(1 1 0)-oriented zinc blende SiSn surface, 8.5 Å film, hydrogen-capped; LAK; calculated minimum direct band gap: 1.745 eV
monoclinic Sn₅CdO₆ [Pm], two-dimensional (2D) nanosheet, 1 layer; DFT-LDA (remark: doubtful); ionization potential (IP): 5.1 eV
(1 1 0)-oriented monoclinic In₂Ge₂O₇ surface, 5.3 Å film; HSE06@PBE; calculated minimum direct band gap: 3.334 eV; vs expt.: bulk In2Ge2O7 (C2/m): band gap = 4.43 eV
monoclinic Sb₂OTe₂ [C2/m], two-dimensional (2D) nanosheet, 2 layers; HSE06 hybrid DFT; calculated E_gap: 0.8 eV
tetragonal LaB₂C₂ [P4/mbm]; DFT (PBE) (remark: doubtful); DOS within ~0.4 eV of E_F: 0.198 states/eV per atom
monoclinic Al₂Ga₅As₇ [Cm], neutral V_Ga (site 4 of 5), 42-atom cell, from the pure elements; DFT (PBE) (remark: doubtful: it includes the strain energy of another functional's geometry); formation energy: 2.9 eV
(0 1 0)-oriented monoclinic Ga₃NPAs surface [Cm], 7.3 Å film; DFT (PBEsol); ionization potential (IP): 5.4 eV
trigonal Te [P3121], neutral O interstitial, 27-atom cell; HSE06 hybrid DFT; calculated largest spacing between adjacent energy levels near the Fermi level: 0.324 eV; calculated ε(lowest unoccupied) − ε(highest occupied): 0.324 eV; vs expt.: undoped Te (P3121): band gap = 0.32 eV (298 K)